First-principles data

* amorphous Ta2O5 with 4.7 OH per nm², C atom (in CH3Al; bonded to 3 H and Al) of the adsorbed product of the step O-H* + O-AlMe2* → (O)2AlMe* + CH4 (earlier: AlMe3 monomer binds at O-H and loses Me as CH4), coverage 0.79 per nm²: r2SCAN+rVV10 (remark: one small patch, and a learned potential made the glass; the surface is metastable, as it has a lower form; the product may have lower forms) r(C-H) 1.09 angstrom, r(C-Al) 1.94 angstrom, height above the topmost non-hydrogen atom of the adsorbate-free surface 0.1 angstrom
* hydroxylated monoclinic ZrO2(-111), with 4.5 bridging OH per nm², C atom (bonded to 3 H and C; C-C 1.53 Å) of intact adsorbed AlEt3, coverage 0.75 per nm²: r2SCAN on r2SCAN+rVV10 geometries (remark: a bond of the surface opens) net Bader charge of the carbon atom in the ground state 0.04 e, Q$_{Bader}$ of C (final state, incl. core-hole charge) -1.11 e, increase in the adsorbate's Bader electron population with the core hole (an overestimate of the charge transfer) 0.11
* Mo(100) without adsorbates, recoil ejection of Mo from the surface, kick along the outward normal to the Mo atom, which has 9 Mo-Mo bonds to the surface and is outermost, 0.79 nm² cell at 0 K, one trajectory after a recoil of 6.766 eV: r2SCAN molecular dynamics restoring force on Mo at 167.36 fs 0.58 eV/Å, restoring force on Mo at 209.36 fs 0.36 eV/Å, restoring force on Mo at 269.36 fs 0.18 eV/Å
* InGaZnO$_4$ in P2/m, #10, $\mathrm{Rh_{Ga}}$ defect, Ga and Zn ordered in rows, charge 0, spin 1, about Cs symmetry, nucleus: Rh with 5 O at 2.01 to 2.05 Å, part of the defect and with the most spin: PBEsol on HSE06 geometries net unpaired spin inside the atomic Voronoi polyhedron 1.332 electrons
* surface reaction WCl$_6$_ad → WCl$_5$_ad + Cl_ad on Si-terminated WSi$_2$(112) (tetragonal phase) in the presence of 7.2 coadsorbed H per nm², 1.24 nm² cell: optB88-vdW//rev-vdW-DF2 (remark: the same calculation in rev-vdW-DF2 missed its lab check on clean surfaces' barriers; the layer rearranges into a higher form than its reference, and a lower one may exist; any barrier to entering the layer is left out; no saddle, and the path may rise further) E$_a$,app along the proposed path (gas-phase reactant as reference) -1.75 eV
* solid ZrO$_2$ in P21/c, etch reaction ZrO2(s) + 4 CH3OH(g) → Zr(OCH3)4(g) + 2 H2O(g): rev-vdW-DF2//r2SCAN+rVV10 (remark: only r2SCAN+rVV10 has a lab check's verdict) ΔE$_{rxn}$ per atom removed (overall reaction) 1.43 eV
* baddeleyite-type HfO$_2$, $\mathrm{Al_{Hf}}$-$\mathrm{In_{Hf}}$ complex, charge -1, spin 1/2, about C1 symmetry, nucleus: Al with 6 O at 1.84 to 2.18 Å, part of the defect, 1.87 Å from the atom with the most spin: r2SCAN on HSE06 geometries (remark: this charge is never the stable one; the isotropic part lacks core polarization) ²⁷Al isotropic hyperfine coupling constant -14.3 MHz, axial part b of the aluminum-27 hyperfine interaction (A∥ = A$_{iso}$ + 2b) 0.81 MHz
* MgO in Fm-3m, Cu on Mg's site, net spin 1 μB at charge 0 and 0 μB at charge -1: hybrid DFT (HSE06) (remark: such values missed their lab check) full width at half maximum of the emission band at 0 K for electron capture at charge 0 0.75 eV, photoluminescence linewidth at 0 K for recombination of a valence-band hole with the defect in charge state -1 0.71 eV
* amorphous indium gallium zinc oxide with an atomic ratio of In:Ga:Zn = 5:1:6, In atom (neighbours O at 2.13, 2.13, 2.16, 2.19, 2.23 and 2.24 Å; nearest metal Zn at 2.95 Å), defect-free, quenched sample 6: HSE06 ΔSCF on r2SCAN geometries (remark: not checked against measurements; a learned potential made the glass) core-electron binding energy shift ΔCEBE of In 3d from the In mean in the defect-free film -0.34 eV
* amorphous In-Ga oxide (In:Ga = 2:1), O atom (bonded to 1 In and 2 Ga; 3.69 Å from the defect) at an O vacancy (charge 0; the missing O was bonded to 2 In and 1 Ga; nearest metals Ga at 1.6 Å, In at 2.0 Å, In at 2.6 Å, In at 3.1 Å and In at 3.4 Å): DFT (r2SCAN) (remark: not checked against measurements; a learned potential made the glass; with the core hole its sign may differ) initial-state contribution to the O 1s binding energy shift from the average over O atoms in the defect-free film -0.29 eV, ΔE$_B$(O 1s, initial state) with respect to the same site in the defect-free cell 0.07 eV
* α-cristobalite SiO2(101) with 4.9 single silanols per nm², band of the symmetric C-H stretch of CH3 bonded to N (one mode per cell) at the reacting site before the step O-Hf(NEtMe)(OH)2* + H2O → O-Hf(OH)3* + HNEtMe (earlier: Hf(NEtMe)4 binds at O-H and loses NEtMe as HNEtMe, then H2O replaces the grafted group's NEtMe with OH, releasing HNEtMe (twice)), 1.6 nm² cell: r2SCAN+rVV10 (remark: such values missed their lab check in r2SCAN+rVV10) ω$_{harm}$ 2950 1/cm, anharmonicity-corrected wavenumber (Morse model) 2820 1/cm, harmonic vibrational frequency upon H-to-D isotopic substitution 2118 1/cm
* N on O's site near the interface of amorphous Al2O3 on amorphous InGa3Zn2O8, 6.3 Å into the amorphous InGa3Zn2O8 from interface 1, at a site bonded to 1 Ga + 2 In + 1 Zn: TASK (remark: one site in one model; shallow levels aren't counted; includes a wider rearrangement of the stack; a lower state of another sort isn't counted; a more oxidized form may be more stable) stable charge state at the a-InGa$_3$Zn$_2$O$_8$ VBM 5 e, stable charge q with the Fermi energy at the amorphous InGa$_3$Zn$_2$O$_8$ conduction-band edge -1 e
* water-induced Si-O bond cleavage of the Si(C$_6$H$_5$)(OH)$_2$-OSiH$_3$ cluster (low-k film or silane monolayer model) in aqueous solution, 3 further explicit waters, in pure water, associative path: ωB97M-V/SMD//B3LYP-D4 (remark: this method missed its lab check) reactant complex (RC) electronic energy relative to infinitely separated reactants -50.2 kJ/mol, electronic energy of the Si–O bond-forming first transition state with respect to the separated reactants -4.0 kJ/mol, electronic energy of the first intermediate (adduct) relative to the separated reactants -5.5 kJ/mol, electronic energy of TS2 (H transfer) relative to the separated reactants 34.7 kJ/mol, electronic energy ΔE of intermediate 2 (adduct) referenced to the free reactants 25.9 kJ/mol, ΔE‡_elec (separated reactants → TS3, Si–O bond rupture with H transfer) 26.7 kJ/mol
* gas-phase reaction HfCl4 + B(OH)(OSiH3)2 → Hf(OB(OSiH3)2)Cl3 + HCl, second reactant: a molecular model of boron's hydroxyl; surface modeled: silica: ωB97X-D3(BJ) (remark: the new group bends back onto the metal, which a surface may not allow) entropy change of the reaction at 298 K and 1 bar -19.3 J/(mol K)
* antipolar Pbca phase of ZrO$_2$ with Sc substituted on 12.5% of the cation sites and 3.12% of the O sites vacant for charge compensation, clamped to the polar phase's (001) plane at +2% biaxial strain, in its own lowest orientation, one quasi-random Zr28Sc4O62 cell: r2SCAN+rVV10 (remark: not checked against measurements; the polar phase is strongly distorted) ΔE relative to the polar Pca2_1 film -13.6 meV per formula unit
* Ti2N in P42/mnm, Pd migration by the vacancy mechanism, on Ti's site, paired with a vacancy of Ti, rich limits set by the pure elements or spontaneous vacancies, ignoring other compounds: RPBE on r2SCAN geometries (remark: the same calculation in r2SCAN missed its lab check; diffusion in real samples may be far faster) E$_a$ for diffusion, equilibrium c$_v$, Ti-rich 5.10 eV, E$_a$ for diffusion, equilibrium c$_v$, N-rich 3.33 eV
* transition state for conversion of W(NH$_2$)$_2$Cl$_4$ and NH$_3$ into W(NH$_2$)$_3$Cl$_3$ and HCl by homogeneous vapor-phase protonolysis, singlet path, step 2 of 2: ωB97X-D3(BJ) distance between the W and Cl atoms whose bond is broken in the reaction 4.07 angstrom, tungsten-chlorine bond order from Mayer analysis for the bond that the reaction breaks 0.07, distance between the H and N atoms whose bond is broken in the reaction 1.42 angstrom, hydrogen-nitrogen bond order from Mayer analysis for the bond that the reaction breaks 0.29, separation of the tungsten and nitrogen atoms between which the reaction forms a bond 2.05 angstrom, Mayer bond order of the new W–N bond made by the reaction 0.90
* wet-etch step in which aqueous HF$_2$⁻ breaks the Si-O bond of the SiO$_2$ cluster model Si(OSiH$_3$)F$_2$-OSiH$_3$, 2 further explicit waters, etchant at 1 mol/L, associative path: ωB97M-V/SMD//B3LYP-D4 (remark: this method missed its lab check) relative electronic energy of intermediate 3 (adduct, separated reactants as zero) -87.0 kJ/mol, electronic energy of the fourth saddle point (Si–O dissociation step) relative to the separated-reactant asymptote -71.0 kJ/mol, electronic energy of the post-reaction complex with respect to the separated reactants -82.8 kJ/mol
* H-terminated Ge(111) (one H per surface Ge atom), etch step (*Ge)SiH3 → *GeH + SiH2(g) (SiH2 leaving), 1.25 nm² cell: rev-vdW-DF2//r2SCAN+rVV10 (remark: r2SCAN+rVV10 missed its lab check on barriers; a lower path may exist; no saddle was found) ΔE‡ 2.91 eV
* reaction of GeClI$_3$ with HI to form GeI$_4$ and HCl in the gas phase: r2SCAN-D4//ωB97X-D3(BJ) enthalpy of reaction at 298 K -8.6 kJ/mol
* fluorinated bixbyite In2O3(111), with 3.4 F per nm², reaction In* + 3 F* + 2 CH3COOH(g) → In vacancy + InF(CH3COO)2(g) + 2 HF(g) at a top In atom (originally bonded to 3 O and 3 F), 1.78 nm² cell: HSE06-D3(BJ)//r2SCAN+rVV10 (remark: r2SCAN+rVV10 missed its lab check on which materials etch) ΔE$_{rxn}$ per atom removed (overall reaction) 5.04 eV
* gaseous Mo(cod)(CO)2, name: dicarbonyl(1,5-cyclooctadiene)molybdenum: binary-encounter-Bethe (BEB) theory on G0W0 levels//ωB97X-D3(BJ) (remark: not checked against measurements) total ionization cross section at an incident electron energy of 8 eV 0.544 Å², total ionization cross section at an incident electron energy of 10 eV 1.98 Å², total ionization cross section at an incident electron energy of 12 eV 3.78 Å², total ionization cross section at an incident electron energy of 15 eV 7.45 Å², total ionization cross section at an incident electron energy of 20 eV 14.9 Å², total ionization cross section at an incident electron energy of 30 eV 25.3 Å²
* indium zinc oxide (amorphous, 2 In per 1 Zn), In atom (neighbours O at 2.01, 2.04, 2.08, 2.22 and 2.34 Å; nearest metal In at 3.23 Å; 3.64 Å from the defect) at an O vacancy (charge +2; the missing O was bonded to 4 In and 1 Zn; nearest metals Zn at 2.3 Å, In at 2.4 Å, In at 2.4 Å, In at 2.5 Å and In at 2.8 Å): LAK on r2SCAN geometries (remark: such values missed their lab check, which had only other elements; a learned potential made the glass; includes a lasting rearrangement of the glass) ¹¹⁵In quadrupolar coupling constant C_Q 225 MHz, EFG asymmetry parameter η 0.81
* gallium zinc oxide (amorphous, 5 Ga per 1 Zn), O vacancy holding one H (charge 0; with one electron trapped on metals): LAK on r2SCAN geometries (remark: not checked against measurements; a learned potential made the glass; such forms are almost never the stable ones; some sites may ionize in a larger cell; some sites aren't minima in HSE06) SD of the complete ESR hyperfine pattern from In, Ga and H (32-site average) 99.5 mT, narrowest overall EPR linewidth (standard deviation) from In, Ga and H hyperfine interactions across 32 sites 43.5 mT, maximum standard deviation of the full EPR spectrum due to In, Ga and H hyperfine coupling among 32 sites 201.2 mT, 1σ spread of ΔB$_{rms}$ for the full ESR pattern from In, Ga and H hyperfine splittings (32 sites) 44.7 mT